First-principles data

## Na4SbH [Cmc21]
r²SCAN results
density: 2.58 g cm⁻³
formation energy with respect to competing phases: 22 meV per atom
cohesive energy of the solid: 1.99 eV/atom

## Cs2LaYS4 [R-3m, rhombohedral]
HSE results
calculated E_g: 3.20 eV

## Cs2MnVI6 [Fm-3m, cubic]
r2SCAN+U results
density: 4.75 g cm⁻³
formation energy with respect to competing phases: 65 meV per atom

## Cs2BeF4 [Pnma, orthorhombic]
r²SCAN results
ε_inf: 2.18
lowest Γ-point optical vibrational wavenumber: 42 1/cm
highest Γ-point phonon frequency including LO–TO splitting: 864 1/cm

## Ba2LaNi [P-3m1, trigonal]
r²SCAN results
density: 4.53 g cm⁻³
cohesive energy of the solid: 3.26 eV/atom
N(E_F): 1.17 per eV per atom

## SrCo2PtO6 [C2/m, monoclinic], temperature: 300
r²SCAN results
fractional four-phonon contribution to the inverse lifetime of heat-carrying phonons at room temperature from Boltzmann transport theory at the r2SCAN level: 5 %
Λ_50 at room temperature (phonon BTE, r2SCAN): 41.7 nm

## Lu2ZrSb2 [P4/nmm, tetragonal]
anisotropic Eliashberg theory in PBEsol results
superconducting critical temperature T_c (anisotropic Migdal–Eliashberg): 0.0 K

## BiSeBr [Pmn2_1, orthorhombic]
r2SCAN+rVV10 with independent particles and r2SCAN+rVV10's gap results
IPA optical dielectric constant: 9.87
spread of the absorption onset energy E_onset between polarisations: 0.28 eV

## Ba3Ge3H2 [C2/m, monoclinic], wavelength: 633, thickness: 10
r2SCAN+rVV10, from the optical spectrum results
Drude plasma energy ħω_p: 1.57 eV

## CsHgCl3 [P4/mbm, tetragonal]
r2SCAN+rVV10, averaged at 300 K results
average effective mass of holes: 0.66 m0

## MgCN2 [R-3m]
r2SCAN+rVV10 results
density: 2.48 g cm⁻³
formation energy with respect to competing phases: -324 meV per atom
cohesive energy of the solid: 5.57 eV/atom

## Na4Al3Si3O12(NO3) [Ccc2, orthorhombic]
r²SCAN results
remark: without LO-TO splitting
highest-frequency Γ mode without LO–TO splitting: 1414 1/cm

## SrRuPF [P4/nmm, tetragonal]
phonons alone in r2SCAN, at 300 K results
electron λ_mfp (300 K, r2SCAN): 16.4 nm

## Na2Li2PdH4 [I4/mmm, tetragonal]
r²SCAN results
total magnetic moment per atom: 0.00 μB/atom

## CeRuSi [P4/nmm]
r²SCAN results
remark: the magnetic order is undecided
total magnetic moment per atom: 0.42 μB/atom

## Rb2GeS3 [C2/m]
the Bethe-Salpeter equation (on r2SCAN's bands) results
lowest singlet exciton binding energy from the Bethe–Salpeter equation: 1.226 eV
splitting between the lowest singlet and the lowest bright exciton: 703 meV
energy spacing from the lowest singlet exciton (S_1) to the first nondark one: 402 meV
total oscillator strength of the first bright excitonic transition: 0.32 per nm³
oscillator strength of the first bright exciton along its strongest polarization direction: 1.0 per nm³
exciton singlet–triplet splitting: 206.9 meV

## BaMg2RhH8 [Pmmm, orthorhombic], wavelength: 633, thickness: 10
r²SCAN results
smallest principal plasma frequency ħω_p: 3.31 eV
energy width ΔE of the transparent range above the lowest plasmon resonance: 0.68 eV
optical reflectance for 633 nm light: 18 %
quasi-static Q_LSPR (−ε_1/ε_2) at 633 nm: 0.00
color coordinate L*: 32
a* (+ red, − green): 26

## Li4Y3Ge4 [Immm]
r2SCAN, from the optical spectrum results
Drude plasma energy ħω_p: 2.81 eV

## Bi2Se3 [C2/m, monoclinic]
r²SCAN results
density: 6.79 g cm⁻³
formation energy with respect to competing phases: -72 meV per atom
cohesive energy of the solid: 2.86 eV/atom
experiment: Bi2Se3 (R-3m): density = 7.51 g/cm³ (298 K), cohesive energy = 2.62 eV per atom (heats of formation)

## ThGeSiN4 [I-4, tetragonal]
HSE results
calculated E_g: 4.43 eV

## SrAuBi [P6_3mc, hexagonal]
r²SCAN results
density: 9.13 g cm⁻³
formation energy with respect to competing phases: -68 meV per atom
cohesive energy of the solid: 3.35 eV/atom
N(E_F): 0.04 per eV per atom

## layered perovskite Ca3Ti2O7
DD-r2SCANH results
energy by which the lowest direct gap exceeds the band gap with the DD-r2SCANH functional: 0.05 eV

## KTlCl4 [I4_1/a, tetragonal]
optB86b-vdW results
formation energy from the elements: -1.32 eV/atom

## TiP-type HfAs [P6_3/mmc, hexagonal]
phonons alone in r2SCAN, at 300 K results
electron λ_mfp (300 K, r2SCAN): 7.9 nm

## Cs2BaHgSb2 [Pmc21]
r2SCAN+rVV10 results
volume per atom: 40.5 A^3/atom

## NbNS [P21/m]
r2SCAN+rVV10 results
volume per atom: 17.3 A^3/atom

## LiCuSe [Pca21]
r²SCAN results
calculated minimum direct band gap: 1.57 eV

## Ba3Th3Sb2As4 [P-3m1, trigonal]
r2SCAN+rVV10 results
volume per atom: 33.5 A^3/atom

## SrCaCu2O4 [Amm2, orthorhombic]
r²SCAN results
smallest principal plasma frequency ħω_p: 0.20 eV
solar absorptance α_s (flat surface): 64 %
quasi-static Q_LSPR (−ε_1/ε_2) at 633 nm: 0.00
optical reflectance for 633 nm light: 40 %
reflectance difference between polarizations at 633 nm: 78 points

## LaCu3Ga2 [Cmmm]
r²SCAN results
volume per atom: 16.6 A^3/atom

## LaZnIn3 [I4mm, tetragonal]
r²SCAN results
volume per atom: 25.0 A^3/atom

## KIrS2 [R-3m, rhombohedral], temperature: 300
Boltzmann equation in PET-MAD, on a structure that the potential relaxed and DFT didn't results
direction-averaged lattice thermal conductivity at room temperature from the phonon BTE with a machine-learning interatomic potential: 15.10 W/m·K
κ_ph at room temperature along the most thermally conductive direction, from the BTE using a machine learning potential (MLP): 20.98 W/m·K
κ_L along the lowest-κ direction at room temperature (MLIP, BTE): 3.33 W/m·K
κ_L,max/κ_L,min at room temperature (MLIP, BTE): 6.31
mean phonon thermal conductivity κ_ph at room temperature for isotopically pure material (Boltzmann transport, machine-learned force field): 15.32 W/m·K
mode-averaged relative phonon linewidth ⟨Γ/ω⟩ (MLFF + BTE, 300 K): 0.9 %